Relaxed structures from a DFT study of a regular Hf-O bond near the interface of monoclinic HfO2(001) on amorphous SiO2

They can include metastable forms and reference structures, such as a clean host or a free molecule. Learned potentials proposed many of the starting structures, and made any amorphous part.

A reaction's end (H2Hf50O178Si39), relaxed in HSE06:
269
Lattice="11.4649 0 0 0.1224 11.5557 0 0 0 26.6217" pbc="T T T"
O 0.515 4.08 0
O 2.828 8.677 0.061
O 7.898 8.732 0.127
O 1.129 6.805 0.216
O 6.224 4.113 0.305
O 3.707 11.338 0.284
O 9.666 5.347 0.465
O 7.483 0.363 0.576
O 0.561 9.378 0.593
O 2.932 2.38 0.686
O 5.384 7.074 0.719
Hf 5.781 11.339 0.819
Hf 3.478 6.791 0.921
Hf 9.973 9.035 0.998
Hf 0.842 2.191 1.106
Hf 7.827 4.476 1.241
Hf 9.175 0.795 1.375
Hf 4.78 3.237 1.46
Hf 0.138 5.576 1.561
Hf 2.456 10.114 1.58
Hf 6.807 7.915 1.695
O 1.272 0.321 1.824
O 8.395 2.698 1.814
O 3.688 4.948 1.804
O 10.612 7.347 1.989
O 5.958 9.711 1.988
O 5.514 1.448 2.388
O 10.154 10.699 2.394
O 0.956 3.765 2.488
O 7.762 6.155 2.451
O 3.309 8.362 2.56
O 10.863 1.745 2.665
O 8.62 8.669 2.735
O 6.37 4.011 2.838
O 1.695 6.283 2.789
O 3.912 10.935 2.859
O 10.339 5.103 3.193
O 8.153 0.54 3.255
O 3.642 2.893 3.312
O 1.293 9.752 3.299
O 5.89 7.539 3.51
Hf 0.249 0.015 3.646
Hf 7.186 2.274 3.7
Hf 2.64 4.627 3.691
Hf 9.517 6.971 3.707
Hf 4.873 9.331 3.796
Hf 4.004 1.057 4.064
Hf 10.899 3.341 4.112
Hf 1.792 7.934 4.127
Hf 8.687 10.3 4.105
Hf 6.334 5.665 4.203
O 1.971 0.8 4.424
O 8.897 3.02 4.508
O 4.343 5.38 4.512
O 6.685 10.005 4.509
O 11.249 7.561 4.554
O 10.567 10.555 5.042
O 5.899 1.316 5.055
O 1.328 3.631 5.081
O 8.241 5.93 5.114
O 3.661 8.243 5.171
O 11.175 1.468 5.31
O 6.644 3.772 5.399
O 2.084 6.073 5.401
O 8.981 8.382 5.379
O 4.416 10.714 5.392
O 3.627 2.022 5.942
O 10.53 4.39 5.922
O 1.389 8.96 5.926
O 8.307 11.32 5.92
O 5.981 6.59 6.07
Hf 1.618 1.741 6.285
Hf 8.526 4.054 6.343
Hf 10.878 8.626 6.341
Hf 6.313 10.961 6.325
Hf 3.948 6.356 6.383
Hf 9.931 0.423 6.707
Hf 5.349 2.755 6.735
Hf 0.789 5.067 6.777
Hf 7.726 7.349 6.799
Hf 3.126 9.655 6.759
O 2.15 11.443 7.044
O 9.008 2.244 7.144
O 6.75 9.127 7.129
O 4.393 4.534 7.153
O 11.334 6.856 7.231
O 10.9 10.283 7.641
O 6.234 1.054 7.678
O 1.672 3.363 7.705
O 8.597 5.657 7.768
O 4.024 7.961 7.778
O 0.126 1.297 7.941
O 7.052 3.625 8.001
O 2.47 5.922 8.035
O 9.38 8.196 8.038
O 4.812 10.518 7.957
O 8.847 0.083 8.515
O 2.027 9.306 8.516
O 4.311 2.441 8.556
O 11.167 4.707 8.605
O 6.697 7.039 8.692
Hf 7.938 1.875 8.911
Hf 1.108 11.119 8.876
Hf 3.345 4.213 8.976
Hf 5.693 8.809 8.957
Hf 10.254 6.516 9.067
Hf 4.725 0.603 9.299
Hf 0.177 2.901 9.372
Hf 7.122 5.207 9.44
Hf 9.394 9.835 9.363
Hf 2.514 7.558 9.459
O 2.726 0.266 9.669
O 7.411 9.544 9.747
O 9.66 2.44 9.884
O 5.116 4.902 9.869
O 0.549 7.106 9.922
O 11.272 10.143 10.2
O 6.608 0.853 10.268
O 2.036 3.189 10.301
O 8.984 5.385 10.4
O 4.447 7.744 10.401
O 0.484 1.001 10.544
O 7.36 3.299 10.539
O 5.162 10.236 10.532
O 2.854 5.611 10.636
O 9.713 7.923 10.73
O 4.335 1.63 11.076
O 2.131 8.842 11.108
O 8.986 10.965 11.14
O 11.271 3.886 11.25
Hf 2.337 1.221 11.527
O 6.735 6.128 11.524
Hf 9.238 3.64 11.596
Hf 4.73 5.934 11.632
Hf 7.08 10.472 11.619
Hf 0.132 8.262 11.706
Hf 6.146 2.213 11.802
Hf 10.77 11.549 11.829
Hf 3.867 9.478 11.909
Hf 1.569 4.607 12.029
O 3.035 11.152 12.35
Hf 8.425 7.042 12.394
O 7.546 8.773 12.39
O 5.024 3.872 12.495
O 1.477 6.883 12.572
O 11.037 9.851 12.703
O 9.65 1.665 12.806
O 2.554 2.906 12.841
O 7.22 0.689 12.89
O 7.629 3.09 13.045
O 4.018 7.721 13.008
O 0.704 0.668 13.15
O 9.375 4.952 13.103
O 5.469 10.526 13.105
O 10.498 7.087 13.176
O 3.301 5.403 13.273
Si 4.005 3.126 13.543
O 4.787 1.621 13.602
Si 2.728 6.894 13.593
Si 8.262 1.725 13.653
O 0.492 4.79 13.653
Si 10.614 5.603 13.942
Si 5.035 0.078 14.245
O 1.611 9.839 14.27
O 8.068 6.928 14.369
Si 0.826 11.293 14.461
O 10.78 11.026 15.039
O 3.89 3.531 15.057
O 2.307 7.422 15.066
O 3.922 11.087 15.088
O 8.201 1.716 15.276
O 6.133 0.297 15.396
O 10.471 5.445 15.549
Si 1.618 8.816 15.538
O 8.965 9.1 15.554
O 1.498 0.419 15.72
Si 8.216 7.66 15.777
O 11.537 8.665 15.956
Si 10.348 9.782 15.995
Si 6.886 1.438 16.236
Si 2.89 11.15 16.31
O 6.003 2.799 16.436
O 6.764 7.862 16.433
Si 4.598 3.626 16.49
O 2.453 9.619 16.683
O 4.723 5.207 16.773
O 9.004 6.879 16.986
Si 10.261 5.88 17.088
O 3.538 3 17.521
O 10.213 10.354 17.481
O 3.389 0.352 17.58
O 4.557 7.76 17.641
O 7.192 0.83 17.699
O 0.1 6.65 17.659
Si 6.071 8.349 17.789
O 6.338 9.931 17.848
Si 4.16 6.209 17.92
O 2.58 6.098 18.13
O 10.038 4.675 18.19
Si 3.078 1.729 18.381
O 1.504 1.771 18.702
Si 7.029 11.119 18.698
Si 1.172 6.414 18.834
Si 10.055 10.622 19.048
O 6.592 7.747 19.218
O 4.921 5.712 19.252
O 10.758 0.396 19.42
O 8.465 10.744 19.361
O 3.986 1.762 19.7
Si 10.709 4.39 19.668
O 0.667 5.16 19.717
Si 0.382 1.5 19.84
O 1.277 7.702 19.788
O 5.934 11.399 19.846
O 10.723 9.412 19.889
O 10.987 2.845 20.004
Si 6.091 6.461 20.061
O 7.343 5.479 20.267
O 1.788 10.142 20.495
Si 0.664 8.965 20.558
Si 4.822 0.798 20.679
O 9.775 4.919 20.881
O 1.183 1.038 21.19
O 3.675 0.005 21.536
O 5.854 1.683 21.536
Si 8.301 5.051 21.491
O 5.427 6.782 21.514
Si 2.194 11.278 21.589
O 5.188 4.138 21.951
O 7.752 3.615 22.067
O 0.385 8.655 22.127
Si 6.275 2.998 22.342
Si 4.994 5.628 22.567
O 8.24 6.221 22.631
O 1.727 10.707 23.049
O 3.498 5.768 23.11
Si 0.632 9.546 23.454
O 6.005 5.68 23.831
O 6.171 2.514 23.899
O 10.743 10.28 23.927
Si 7.346 6.541 23.962
H 0.113 0.998 24.228
O 1.658 4.428 24.295
O 6.89 8.039 24.312
O 10.717 3.247 24.427
O 8.18 10.151 24.444
O 9.223 0.921 24.495
Si 3.13 5.065 24.532
O 3.667 1.371 24.576
O 1.15 8.591 24.645
Si 4.885 2.439 24.835
O 10.868 5.726 24.759
Si 9.535 10.877 24.818
Si 10.53 1.747 24.934
O 4.157 3.858 24.863
Si 0.243 4.387 25.03
H 1.223 0.792 25.084
O 8.218 6.023 25.224
Si 7.167 9.269 25.337
O 3.293 6.083 25.721
Si 9.727 6.304 25.739
O 5.924 10.136 25.825
O 1.574 1.054 25.945
O 10.134 7.823 25.985
Si 3.229 1.18 26.165
Si 1.293 8.3 26.221
O 5.097 1.822 26.373
O 9.85 10.766 26.41
O 10.566 1.757 26.595
